Simulation summary

formula  space group  case  theory  remark  result
tetragonal Ag3AuTi2  P4mm, no. 99  -  PET-OMat-S (machine-learned potential)  -  V/N 17 A^3/atom
cubic WNb  Fd-3m, no. 227  -3% axial strain in the [001] direction  HSE  -  average DOS within approximately ±0.2 eV of the Fermi level 0.558 states/eV per atom; average electron speed at the Fermi level 8.213 10⁵ m/s; strain energy 16.44 meV per atom; axial stress under uniaxial loading (tensile positive) -10.39 GPa
tetragonal GaTiCa  P4/nmm, no. 129  -  PET-MAD-S 1.6 (machine-learned potential)  -  V/N 23 A^3/atom
HfTaZn  Ima2  -  MACE-MPA-0 (machine-learned potential)  -  lowest q = 0 optical phonon frequency ν_opt (minus sign if imaginary) 37.68 cm⁻¹
MgSnF6  C2/m  -  AK13  -  calculated minimum direct band gap 7.069 eV
rhombohedral PbAlBHfSe6  R3, no. 146  -  GGA-PBEsol  doubtful  mean high-frequency relative permittivity 10.38; polarization-averaged long-wavelength refractive index 3.221
tetragonal GaAuNi2  P4/mmm, no. 123  biaxial ε∥ = +1.2%, (001) plane  r2SCAN+rVV10  -  average DOS within approximately ±0.2 eV of the Fermi level 0.414 states/eV per atom; average electron speed at the Fermi level 2.438 10⁵ m/s; strain energy 2.057 meV per atom; half-trace of the in-plane stress tensor (compression negative) 2.127 GPa
trigonal AlYAs2  P3m1, no. 156  -  GW (G0W0 from PBE)  -  calculated minimum direct band gap 2.010 eV
titanium dioxide-II  Pbcn, no. 60  -1.5% biaxial strain parallel to (001), zero out-of-plane strain  GGA-PBEsol  -  strain energy 7.356 meV per atom; half-trace of the in-plane stress tensor (compression negative) -8.031 GPa
trigonal Sn2InTe3  P-3m1, no. 164  -  PET-MAD-S 1.6 (machine-learned potential)  -  formation energy -0.3 eV atom⁻¹
cubic Zn2Ge  Fm-3m, no. 225  -  MS0  -  V/N 18 A^3/atom
orthorhombic AuLuOS  Cmme, no. 67  -  r²SCAN  -  calculated minimum direct band gap 0.591 eV
trigonal AlVTi2C2  P3m1, no. 156  -  GGA-PBEsol  -  lowest q = 0 optical phonon frequency ν_opt (minus sign if imaginary) 80.65 cm⁻¹
orthorhombic NiNbTi  Fmmm, no. 69  -  GGA-PBEsol  -  polycrystalline longitudinal sound velocity 5.839 km s⁻¹; shear sound speed (polycrystalline) 2.719 km s⁻¹; Debye temperature from elastic constants 371.8 K
monoclinic SnWS2Te2  C2, no. 5  -  GGA-PBEsol  -  lowest q = 0 optical phonon frequency ν_opt (minus sign if imaginary) 22.75 cm⁻¹
tetragonal In5AgSe8  P-42m, no. 111  -  r²SCAN  -  lowest q = 0 optical phonon frequency ν_opt (minus sign if imaginary) 33.65 cm⁻¹; κl,avg (300 K) 2.191 W/(m K); phonon thermal conductivity κph in the plane normal to c at room temperature 2.696 W/(m K); lattice thermal conductivity in the c direction at room temperature 1.179 W/(m K); average lattice thermal conductivity of the isotopically pure crystal at room temperature 2.209 W/(m K)